r2SCAN gives Ga4SnO8 [C2/m] a max. polar LO freq. of 772 cm-1.

r2SCAN gives tetragonal CaCuSeF [P4/nmm, No. 129] a max. polar LO freq. of 431 cm-1.